crystal & system & theory & remark & log10 of the uptake rate ratio, TiSi$_2$(001) versus SiO$_2$, 150 °C \\
\hline
bare C54-TiSi2(001) versus amorphous SiO2 with 4.1 OH per nm² & initial uptake of tricarbonyl(trimethylenemethane)ruthenium after the inhibitor butanal (100 Pa; a full layer wherever it stays), precursor at 10 Pa & transition-state theory on optB88-vdW//r2SCAN+rVV10 (no better than guessing on published processes) & r2SCAN+rVV10 missed its lab check on sticking probabilities; first steps on ideal surfaces, not a film's selectivity; one patch of a glass that a learned potential made; the reference surface relaxed to a lower form; the slab has a lower form; this approach missed its lab check on selectivity; uptake on TiSi2(001) is rough & -21.8 \\